Computed values

r2SCAN run on gallium nitride, beryllium replacing gallium neighboring scandium replacing gallium (BeGa–ScGa), charge 0, Cs symmetry, local vibrational mode: the 4th highest of 5, in a phonon gap finished: inclination to the c axis of the motion of the beryllium atom in the defect = 77 °
r²SCAN ΔSCF run on hexagonal La2O3 (P-3m1), Al on La's site next to Y on La's site, charge 0, atom: Y with 7 O at 2.20 to 2.77 Å and 1 Al at 3.22 Å, part of the defect (remark: such values missed their lab check, which had only other elements) finished: Y 3d XPS chemical shift vs. Y on the La site (q = 0) = 0.04 eV, Y 3d initial-state CLS vs. Y_La (q = 0) = 0.01 eV, Y 3d XPS shift due to final-state effects (referenced to yttrium substituting for lanthanum in the 0 charge state) = 0.03 eV
RPBE//r²SCAN+rVV10 run on Ge(100)-(2×1), with one Cl on each dimer atom, after replacing 6.3 Cl per nm² by F, reaction Cl(surface) + 1/2 F2(g) → F(surface) + 1/2 Cl2(g), 1.28 nm² cell (remark: r2SCAN+rVV10 missed its lab check on metals) finished: mean differential reaction energy over the range from zero to this coverage = -1.54 eV
HSE06 run on aluminum nitride, oxygen replacing nitrogen neighboring scandium replacing aluminum (ON–ScAl), charge 0, spin 1/2, about C1 symmetry, nucleus: O with 3 Al at 1.84 to 1.96 Å and 1 Sc at 2.14 Å, part of the defect, 2.14 Å from the atom with the most spin finished: smallest-magnitude principal value of the ¹⁷O hyperfine tensor = -55.7 MHz, ¹⁷O principal hyperfine coupling constant (middle by magnitude) = -56.0 MHz, ¹⁷O A-tensor eigenvalue of largest magnitude = -77.6 MHz, core-polarisation term of the isotropic ¹⁷O HFCC = 4.19 MHz